| crystal | space group | system | functional | result |
|---|---|---|---|---|
| TlAu3O6 | C2/m, no. 12 | - | MS-B86bl | hole mass (harmonic mean over directions) 1.287 m_e |
| USb2O6 | C2/m | sheet, 2 layers | TASK | calculated smallest direct gap 2.090 eV |